Computed values

VN (P-6m2), Ge migration by the vacancy mechanism, on N's site, paired with a vacancy of N, rich limits set by the pure elements or spontaneous vacancies, ignoring other compounds by RPBE on r2SCAN geometries (remark: the same calculation in r2SCAN missed its lab check; a structure wasn't relaxed in its final electronic state; diffusion in real samples may be far faster) → diffusion activation energy at the equilibrium vacancy concentration under V-rich conditions 3.93 eV, diffusion activation energy at the equilibrium vacancy concentration under N-rich conditions 5.88 eV
near-interfacial V_O in an amorphous La2O3/SiO2 bilayer, both layers amorphous, 1.2 Å into the amorphous SiO2 from interface 1, total charge 0, reaction: Si-Si + H2 → Si-H + H-Si by r2SCAN+rVV10 + transition-state theory with a kT/h prefactor (remark: one path at one site in one model; may include a change elsewhere in the stack; not checked against measurements) → log10 of the ZPE-corrected forward rate constant in s⁻¹ at 125 °C -15.2, log10 of the ZPE-corrected forward rate constant in s⁻¹ at 400 °C -3.5, zero-point-corrected log10 of the reverse reaction rate in s⁻¹ at 125 °C -18.0, zero-point-corrected log10 of the reverse reaction rate in s⁻¹ at 400 °C -5.1
amorphous Ga-Zn oxide (Ga:Zn = 2:1), Ga atom (bonded to 6 O; to 4 O without the defect; 3.06 Å from the defect) at interstitial H (charge -1; as a hydroxyl; nearest metals Ga at 2.2 Å, Ga at 2.2 Å, Zn at 2.4 Å, Ga at 2.9 Å and Ga at 3.1 Å) by HSE06 on r2SCAN geometries (remark: such values missed their lab check; a learned potential made the glass; metals trap two of the electrons) → ⁷¹Ga quadrupole coupling constant (C_Q) -16.5 MHz
second transition state of the Si-N bond-breaking wet-etch reaction between aqueous H3PO4 and Si(OH)3-NH2 (SiN_x cluster model), 6 further explicit waters, etchant at 1 mol/L, associative path; at this point: Si-N breaks by ωB97M-V/SMD//B3LYP-D4 → WBI(Si–N_leaving) 0.17, IAO charge on the central Si atom 1.90 e, IAO-derived partial atomic charge on the N being displaced -0.82 e
the aqueous reaction H3PO4 + Hf(OH)(OSiH3)3 → P(O)(OH)2(OHf(OH)(OSiH3)2) + SiH3(OH), undissociated molecules at 1 mol/L in pure water, no explicit solvent by r2SCAN-D4/SMD//B3LYP-D4 (remark: checked against only a few measurements) → Gibbs free energy change for the reaction at 25 °C -1.9 kJ/mol
initially clean monoclinic WO3(001) with 3.7 O per nm² each replaced by 2 Br, reaction O(surface) + 2 HBr(g) → 2 Br(surface) + H2O(g), cell area 1.08 nm² by rev-vdW-DF2//r2SCAN+rVV10 (remark: not checked against measurements) → avg. reaction energy, zero to current coverage -0.76 eV, mean differential reaction energy over the coverage step from 2.8 per nm² to this coverage -1.10 eV
amorphous In-Ga-Zn oxide (In:Ga:Zn = 1:3:2), In atom (bonded to 6 O; 2.78 Å from the defect) at an O vacancy (charge +2; the missing O was bonded to 1 In, 1 Ga and 2 Zn; nearest metals Ga at 1.9 Å, Zn at 2.3 Å, Zn at 2.3 Å, In at 2.8 Å and Zn at 3.4 Å) by r2SCAN meta-GGA (remark: not checked against measurements; a learned potential made the glass; without the cell's charged background, about 0.2 eV higher per unit of positive charge; with the core hole its sign may differ) → initial-state In 1s core-level binding energy shift relative to the In average in the defect-free film -0.19 eV, initial-state In 1s core-level binding energy shift relative to the same atom in the defect-free structure -0.34 eV
monoclinic gallia, S at the O position neighboring N at the O position, charge 0, spin 1/2, on the O site with 3 Ga at a mean 1.91 Å and the O site with 3 Ga at a mean 1.87 Å, about C1 symmetry, nucleus: S with 3 Ga at 2.19 to 2.28 Å, part of the defect, 3.21 Å from the atom with the most spin by r2SCAN on HSE06 geometries (remark: this charge is never the stable one; the isotropic part lacks core polarization) → isotropic ³³S hyperfine constant 0.83 MHz, ³³S axial hyperfine coupling constant b (where A∥ = a + 2b) 3.40 MHz
excess Mo atom in non-crystalline Ta3N5, +4 charge state, Fermi level at the middle of the gap, averaged over supercells using the most stable site in each by r2SCAN+rVV10 on r2SCAN geometries (remark: not checked against measurements; a learned potential made the glass) → solution energy with bulk molybdenum as the reference state -2.41 eV, solution energy relative to a free Mo atom -8.39 eV
near-surface F out-diffusion in tetragonal MoSi2(112) (Si-terminated), adsorbate density 4.8 F nm⁻² (4/cell), subsurface-to-surface path of the weakest-bound atom between its lowest-energy sites, initial depth up to 2.15 Å, remaining adsorbates on the surface by r2SCAN+rVV10 + harmonic transition-state theory on rescaled rev-vdW-DF2 geometries and vibrations (remark: not checked against measurements; a host atom moved far off its site; the highest saddle may be that of a move along the surface; the saddle leads to a state with a displaced host atom) → base-10 logarithm of the rate constant in s⁻¹ at 200 °C -1.1, base-10 logarithm of the rate constant in s⁻¹ at 300 °C 1.5, base-10 logarithm of the rate constant in s⁻¹ at 400 °C 3.3
SiH3N(CH3)2 surface species on the silicon termination of C54-TiSi2(111) with C6H6 preadsorbed at an areal density of 1.7 nm⁻², A = 1.82 nm² by optB88-vdW//rev-vdW-DF2 (remark: the same calculation in rev-vdW-DF2 missed its lab check on clean surfaces; an adsorbed state may be short-lived; the clean surface's cell may differ in width) → change in adsorbate binding energy from the clean surface (positive = weakened, negative = strengthened) -0.08 eV
mono-Br-terminated Si(100)-(2×1) (one Br bonded to each dimer atom), etch step (*Si)2(*SiBr)SiBr + F(g) → (*Si)2SiBrF + *SiBr• (F• breaking the Si-Si dimer bond), cell area 1.18 nm² by rev-vdW-DF2//r2SCAN+rVV10 (remark: not checked against measurements) → reactant adsorption energy before reaction (negative means binding) -1.23 eV, energy change of reaction from isolated reactants to product, best site found -3.75 eV